Compound & Symmetry & Method & Result \\
\hline
LaMgRh & Pnma & r2SCAN meta-GGA & ⟨ε_2^inter⟩ (800–2500 nm) 37 \\
CuIn3Sb2Te2 & P-4m2 & r²SCAN+rVV10 & DOS effective mass m_d* of the conduction band 0.023 m_0; N_c at 300 K 9e+16 cm^-3; splitting between the lowest and second-lowest conduction bands 1.33 eV; effective mass of a hole (m*_h) 0.58 m_0; hole density-of-states effective mass 1.4 m_0; hole effective density of states (Nv) at 300 K 4e+19 cm^-3 \\
CeIr2P2 & P4/nmm & r2SCAN meta-GGA & P 3p orbital occupancy per atom 3.4; centre of gravity of the occupied P 3p states with respect to the Fermi energy -5.33 eV \\
Al3Au4InY2 & P-4m2 & r2SCAN meta-GGA & L* (CIELAB colour) 73; a* 7; yellowness (b*) 1; chroma C* 7 \\
BF5Sn & Cc & r²SCAN + spin-orbit coupling & SOC-induced valence-band spin splitting 0.00 meV; CB spin splitting 16 meV \\
CaF8LaLi2 & I-4 & r2SCAN meta-GGA & ΔE_f -3.52 eV per atom \\
CeF6La & Amm2 & HSE06 hybrid DFT & calculated band-gap energy 4.77 eV \\
BaPaBr6 & C2/m & r²SCAN+rVV10 & ΔE_hull 57 meV per atom; cohesive energy per atom 4.20 eV per atom; density 4.59 g cm⁻³; formation energy with SOC -1.953 eV per atom \\
LiCoAsO4 & Pnma & r²SCAN+U & total magnetic moment per atom 0.00 μ_B/atom \\
IrK2La2O7 & R-3c & r2SCAN meta-GGA & Ir 5d orbital occupancy per atom 6.0; normalized first moment of the occupied Ir 5d projected density of states about the VBM -4.89 eV; O 2p orbital occupancy per atom 4.8; normalized first moment of the occupied O 2p projected density of states about the VBM -2.20 eV \\
AsInPt6 & P4/mmm & r2SCAN meta-GGA & EFG V_zz (In) 0.77 ×10²¹ V/m²; EFG asymmetry (In) 0.00; magnitude of e²qQ/h at the In site 14.3 MHz; In NQR frequency ν_NQR (highest line) 2.39 MHz; EFG V_zz (As) -0.34 ×10²¹ V/m²; EFG asymmetry (As) 0.00 \\
CrGa2Sc6 & P-62m & r2SCAN meta-GGA & ρλ figure of merit along the worst transport axis 65.3 ×10⁻¹⁶ Ω m²; transport spin polarization -3 % \\